First-principles data

Q: What does LAK on r2SCAN geometries give for a Zn atom (bonded to 5 O at 2.01 to 2.16 Å) in amorphous In-Zn-O with In:Zn = 1:5 (undefected host, quenched structure no. 4) (remark: such values missed their lab check; a learned potential made the glass)?
A: The ⁶⁷Zn quadrupole coupling constant (C_Q) is 20.5 MHz.

Q: What does LAK on r2SCAN geometries give for a Zn atom (bonded to 4 O; 3.60 Å from the defect) at an O vacancy (charge 0; the missing O was bonded to 4 Zn; nearest metals Zn at 1.3 Å, Zn at 1.7 Å, Zn at 1.8 Å, Zn at 2.9 Å and Zn at 3.5 Å) in amorphous Ga-Zn oxide (Ga:Zn = 1:5) (remark: such values missed their lab check; a learned potential made the glass)?
A: The ⁶⁷Zn quadrupole coupling constant (C_Q) is 14.9 MHz.

Q: What does DFT (r2SCAN) give for a Zn atom (bonded to 3 O and 1 H; to 4 O without the defect; 1.75 Å from the defect) at an O vacancy with one H 3.2 Å away (charge -1; as H on metal; the missing O was bonded to 4 Zn; the metals nearest to the vacant site are Zn at 1.5 Å, Zn at 1.6 Å, Zn at 2.0 Å, Zn at 2.7 Å and Zn at 3.2 Å) in amorphous In-Zn oxide (In:Zn = 1:3) (remark: such values missed their lab check; a learned potential made the glass; it may ionize in a larger cell; metals trap two of the electrons, and in HSE06 such forms are almost never as stable as charge +1)?
A: The ⁶⁷Zn quadrupole coupling constant (C_Q) is 22.5 MHz and the EFG tensor asymmetry is 0.34.

Q: What does r2SCAN with semicore states give for a Zn atom (bonded to 5 O at 1.97 to 2.34 Å) in amorphous Ga-Zn-O with Ga:Zn = 1:2 (undefected host, quenched structure no. 4) (remark: such values missed their lab check; a learned potential made the glass)?
A: The ⁶⁷Zn quadrupole coupling constant (C_Q) is 11.3 MHz.